{"formula": "Mn-Co compound Mn₃Co", "sg": "P6₃/mmc", "case": "(0001)-oriented surface, 3.9 Å slab", "xc": "DFT (r2SCAN)", "density of states within about 0.2 eV of the Fermi level [states/eV per atom]": 1.325}